Crystal & Case & Method & Remark & Log10 of the uptake rate on H-terminated Si(110) over that on SiO2 (400 °C) & Log10 of the uptake rate on H-terminated Si(110) over that on SiO2 (500 °C) & Log10 of the uptake rate on H-terminated Si(110) over that on SiO2 (600 °C) \\
\hline
Si(110), with one H on each top Si atom versus amorphous SiO2 with 4.1 OH per nm² & initial uptake of GeH4 with no inhibitor, precursor at 10 Pa & transition-state theory on ωB97M-V//r²SCAN+rVV10 (no better than guessing on published processes) & r2SCAN+rVV10 missed its lab check on sticking probabilities; first steps on ideal surfaces, not a film's selectivity; one patch of a glass that a learned potential made; the reference surface relaxed to a lower form; the slab has a lower form; this approach missed its lab check on selectivity; uptake on H-terminated Si(110) may be too high & -7.6 & -6.5 & -5.6 \\